First-principles data

SrPd<sub>4</sub>Zn<sub>6</sub> in P-6m2
functional: r2SCAN
CIE 1976 lightness: 90
CIELAB a* (+ red, − green): 2
b*: 14
C* value in CIELAB color space: 14